AuNa4HCl2 (P2/m, monoclinic)
functional: MACE-MPA-0 (machine-learned potential)
lowest optical phonon at the zone centre (negative if imaginary): -27.84 cm⁻¹

HgAg2SiSTe3 (Cm, monoclinic)
functional: TM
hole mass (harmonic mean over directions): 0.230 m_e

Au2InSn2Sb (P-4m2)
functional: r2SCAN+SOC
remark: doubtful: it includes the strain energy of another functional's geometry
formation energy: -0.07 eV/atom

Mg2Si3 (Pnnm)
functional: PET-OMat-S (machine-learned potential)
remark: without LO-TO splitting
highest zone-center phonon frequency: 390 cm-1

BaSrMgAs2 (Cm)
functional: MACE-MPA-0 (machine-learned potential)
formation energy: -1.03 eV/atom

Al3Ga4InAs8 (R3m, rhombohedral)
functional: PBEsol
elastic constant C13: 34.66 GPa
elastic constant C33: 136.7 GPa
elastic constant C44: 33.95 GPa
Poisson's ratio (Hill average): 0.260
Vickers hardness (empirical estimate): 5.855 GPa
longitudinal speed of sound in a polycrystal: 5.011 km/s

SnPbCaSrO6 (Pc, monoclinic)
functional: PBEsol
static dielectric constant: 20.3

tetragonal YOF (P4/nmm, tetragonal)
functional: r2SCAN
lattice constant a: 3.833 Å
lattice constant c: 5.450 Å
density: 5.138 g/cm³
mean distance to the nearest neighbour: 2.317 Å
shortest distance from O to its first shell of neighbours: 2.236 Å
longest distance from O to its first shell of neighbours: 2.236 Å
measured: a = 3.938, c = 5.47 Å (γ, PbFCl type); YOF (phase not stated): density 5.18 g/cm³

MgBaAsBr (P4/nmm, tetragonal)
functional: LDA
remark: doubtful
static dielectric constant: 16.2

NiCu2O2 (P-3m1, trigonal)
functional: HSE06
lowest optical phonon at the zone centre (negative if imaginary): -198.9 cm⁻¹

GaAl3P3Sb (Cm)
functional: GFN1-xTB (tight binding)
volume: 22.4 Å³/atom

Al2GaIn2Sb5 (I-4m2, tetragonal)
functional: GW (G0W0 from HSE06)
calculated band gap: 1.23 eV

Ir6ZrHf2Sc3 (C2/m, monoclinic)
functional: r2SCAN
mean distance from Hf to its 14 nearest neighbours: 3.000 Å
mean distance from Zr to its 14 nearest neighbours: 3.007 Å

SnTi2 (I4/mmm, tetragonal)
functional: optB88-vdW
density of states within about 0.2 eV of the Fermi level: 1.095 states/eV per atom
mean Fermi velocity: 1.862 10⁵ m/s

Al2GaCuIr2Ti3 (Amm2, orthorhombic)
functional: SevenNet-l3i5 (machine-learned potential)
shear modulus (Hill average): 42.36 GPa
Young's modulus (Hill average): 116.6 GPa
Poisson's ratio (Hill average): 0.377
longitudinal speed of sound in a polycrystal: 4.917 km/s
transverse speed of sound in a polycrystal: 2.187 km/s
elastic Debye temperature: 298.6 K

TiTaGe2Si2 (C2/m, monoclinic)
functional: r2SCAN
phonon-limited resistivity at 300 K: 19.4 μΩ cm